Computed values

DFT (r2SCAN) gives YMg3Pd4 in P4/mmm an imaginary part of the interband dielectric function at 0.5 eV of 77, an imaginary part of the interband dielectric function at 0.75 eV of 71, an imaginary part of the interband dielectric function at 1 eV of 35, an imaginary part of the interband dielectric function at 1.25 eV of 18, an imaginary part of the interband dielectric function at 1.5 eV of 13 and an imaginary part of the interband dielectric function at 2 eV of 9.5.
r²SCAN+U predicts that Ba2CoReO6 in Fm-3m has a magnetisation μ_0M of 0.18 T.